Calculated properties

elementary step Mo(NH3)(PF3)* → Mo(PF3)* + NH3* on the Mo/N termination of β-Mo2N(001); optB88-vdW//rev-vdW-DF2 (remark: this method puts whole depositions too far uphill; the program warned about an electronic state); reaction energy at infinite separation of the adsorbed species: -0.34 eV
Hf(NH2)I4(ads) → Hf(NH2)I3(ads) + I(ads) on HfN(100) with mixed Hf/N termination; rev-vdW-DF2 (remark: this method puts whole depositions too far uphill); reaction energy at infinite separation of the adsorbed species: -0.90 eV
reaction HCOOH* → CHOH* + O* on Ru(10-15) precovered with 1.2 DMBD per nm², 1.69 nm² cell, dmbd: 2,3-dimethylbutadiene; r²SCAN+rVV10//rev-vdW-DF2 (remark: not checked against measurements; an adsorbed state may be short-lived); reaction energy at infinite separation of the adsorbed species: -0.77 eV
cyclo[C(CF3)CHC(CF3)OSiHO]* + * → cyclo[C(CF3)CHC(CF3)OSiO]* + H* over Ir(111); rev-vdW-DF2 (remark: not checked against measurements); reaction energy at infinite separation of the adsorbed species: 0.21 eV